DFT results

## In-Ga-Zn oxide (amorphous, 1:3:6 metal atomic ratio), O atom (neighbours Ga at 1.86 Å (which has 3 O), Ga at 1.90 Å (4 O), Zn at 2.15 Å (5 O), Zn at 2.22 Å (4 O); 2.67 Å from the defect) at an O vacancy (charge +1; the missing O was bonded to 1 In, 1 Ga and 2 Zn; nearest metals Ga at 1.9 Å, Zn at 2.0 Å, Zn at 2.3 Å, In at 2.8 Å and Ga at 3.5 Å)
DFT-r2SCAN results
remark: not checked against measurements; a learned potential made the glass; this form is never the stable one in HSE06
isotropic ¹⁷O hyperfine coupling: -68.6 MHz
principal ¹⁷O hyperfine value (smallest in size): -54.3 MHz
principal ¹⁷O hyperfine value (middle in size): -54.6 MHz
principal ¹⁷O hyperfine value (largest in size): -97.0 MHz

## Zn/Zr co-substituted wurtzite AlN with cation-site fractions of 8.33% Zn and 8.33% Zr, (0001) growth plane, 0% biaxial strain, disorder represented by a single quasi-random Al40Zn4Zr4N48 supercell
DFT-PBEsol results
remark: not checked against measurements
longitudinal sound speed along c at open circuit: 9.32 km/s

## clean (001)-oriented C54 TiSi2 surface, C atom (in C3H9Si; bonded to 3 H and Si; one of 2 alike) of reacted SiHMe3 (split into C3H9Si (on Si and Ti) and H (on Si and Ti)), coverage = 0.64/nm2
RPBE ΔSCF on r²SCAN+rVV10 geometries results
remark: not checked against measurements; the thin slab distorts; the surface is metastable, as it has a lower form; other products may be lower
core-level C 1s binding-energy shift (relative to C bonded to 3 H and Si in gaseous SiHMe3, after adding the adsorbate-free surface's work function): -1.78 eV

## reaction Al(Me-amd)(CH3)* → Al(Me-amd)* + CH3* on Ru(10-15), Me-amd: N,N'-dimethylacetamidinate
harmonic transition-state theory on RPBE//rev-vdW-DF2 results
log10 of the forward rate constant in s⁻¹ (200 °C): 12.8
log10 of the forward rate constant in s⁻¹ (300 °C): 12.8
log10 of the forward rate constant in s⁻¹ (400 °C): 12.7
log10 of the backward rate constant in s⁻¹ (300 °C, per site at unit coverages): 9.8

## gaseous GeMe3Br, name: bromotrimethylgermane
ωB97M-V//ωB97X-D3(BJ) results
remark: not checked against measurements; the ion is at best metastable
anion vertical detachment energy (the anion is in loosely held pieces): 3.45 eV

## O at the coincidence interface between Cu(111) and bilayer graphene, one solute atom in 0.66 nm², cells matched 12:13 at the surfaces, in-plane twist 16.1°, graphene strains -1.5% and -1.5%
RPBE+D4 results
remark: the same calculation in r2SCAN missed its lab check; an idealized interface, with no sites tried inside the graphene
Rice-Wang change in the work of separation per solute atom (negative if embrittling) (solute on the Cu fracture surface): -0.31 eV

## In-Ga-Zn oxide (amorphous, 2:1:1 metal atomic ratio), In atom (neighbours O at 2.00, 2.03, 2.09 and 2.12 Å; nearest metal In at 3.16 Å; 2.61 Å from the defect) at an O vacancy (charge +2; the missing O was bonded to 3 In and 1 Zn; nearest metals In at 2.4 Å, Zn at 2.5 Å, In at 2.6 Å, In at 2.6 Å and In at 3.4 Å)
HSE06 ΔSCF on r²SCAN geometries results
remark: not checked against measurements; a learned potential made the glass; without the cell's charged background, about 0.2 eV higher per unit of positive charge
core-level In 3d binding-energy shift (relative to its element's mean in the defect-free film): 0.81 eV

## hexagonal La2O3 in P-3m1, vacancy of La, net spin 1 μB at charge 0 and 0 μB at charge -1, in a metastable form at charge 0
DD-r²SCAN results
remark: the same atoms are lower as another defect; the host also self-traps holes; from an extrapolated curve; such barriers missed their lab check, and real ones can be far lower
classical capture barrier from the configuration-coordinate curves (hole capture at charge -1): 0.00 eV
Marcus capture barrier (hole capture at charge -1): 0.00 eV

## CaRh2Ge2 in #139
r²SCAN + Boltzmann transport results
remark: this method missed its lab check
phonon-limited resistivity at 295 K (along a): 16.8 μΩ cm
phonon-limited resistivity at 295 K (along c): 8.78 μΩ cm
phonon-limited resistivity at 295 K (averaged over directions): 12.9 μΩ cm

## B2 ScCu in #221, at the r2SCAN equilibrium geometry
LAK + Boltzmann transport with a constant mean free path results
remark: not checked against measurements
transverse orbital magnetoresistance Δρ/ρ (averaged over three axes, with field times mean free path at 100 T nm): 0.88 %
transverse orbital magnetoresistance Δρ/ρ (averaged over three axes, with field times mean free path at 1000 T nm): 19 %
longitudinal orbital magnetoresistance Δρ/ρ (averaged over three axes, with field times mean free path at 100 T nm): 0.30 %
longitudinal orbital magnetoresistance Δρ/ρ (averaged over three axes, with field times mean free path at 1000 T nm): 6.1 %

## HgI2 in the solid state, molecular crystal, space group Cmc21, 2 formula units per primitive cell
r²SCAN+rVV10//rev-vdW-DF2 results
remark: the same calculation in rev-vdW-DF2 missed its lab check on differences between like compounds; melting and decomposition are ignored
log10 of the vapor pressure in Pa (25 °C): -2.4
log10 of the vapor pressure in Pa (100 °C): 0.6
log10 of the vapor pressure in Pa (150 °C): 2.0
log10 of the vapor pressure in Pa (200 °C): 3.1
sublimation temperature at a vapor pressure of 1 Torr: 426 K

## niobium arsenide in #109, suspended (001)-oriented film, 1.77 nm in thickness,, 12 atomic planes, different top and bottom terminations (top: Nb), ordered array of 8.3 O adatoms per nm² on the upper surface
RPBE on rescaled r²SCAN geometries results
remark: this method missed its lab check on elements' work functions
work function (mean of the top and bottom faces): 5.03 eV

## amorphous GaZnO_x (Ga/Zn = 5/1), Ga atom (bonded to 5 O; 3.81 Å from the defect) at interstitial H (charge -1; as a hydroxyl; nearest metals Ga at 2.4 Å, Ga at 2.4 Å, Zn at 2.9 Å, Ga at 2.9 Å and Ga at 3.3 Å)
HSE06 on r²SCAN geometries results
remark: such values missed their lab check; a learned potential made the glass; metals trap two of the electrons, and in HSE06 such forms are almost never as stable as charge +1
quadrupole coupling C_Q of ⁷¹Ga: 17.8 MHz

## perovskite SrTiO3 with 1 Ge for Ti in 4 formula units, stress-free, space group P4/m
r²SCAN+rVV10 results
remark: not checked against measurements
effective coordination number of Ge: 6
largest displacement of Ge from its ideal site: 0.00 Å
mean bond length of Ti: 1.947 Å
shortest bond of Ti: 1.931 Å
effective coordination number of Ti: 6
largest displacement of Ti from its ideal site: 0.00 Å

## amorphous SiO2 with 4.1 OH per nm², reaction O-H* + Ru(dmbd)(CO)3 → O-Ru(CO)3(dmbd·H)* (Ru(dmbd)(CO)3 = tricarbonyl(2,3-dimethylbutadiene)ruthenium) at a full inhibitor layer of (dimethylamino)trimethylsilane (bound by SiMe3(NMe2) + H* → SiC3H9* + C2H7N; 2.8 per nm²), 1.45 nm² cell
rev-vdW-DF2//r²SCAN+rVV10 results
remark: not checked against measurements; one patch of a glass that a learned potential made; the slab has a lower form
reaction energy (from the separated reactants to the adsorbed products): 1.57 eV

## low-density non-crystalline InGaZnO4 (mass density 4.75 g/cm³), Ga atom (bonded to 4 O at 1.82 to 1.88 Å) (the higher in coupling of 2 such), quenched structure 7, no defects
r²SCAN with semicore states results
remark: such values missed their lab check; a learned potential made the glass
quadrupole coupling C_Q of ⁷¹Ga: 14.6 MHz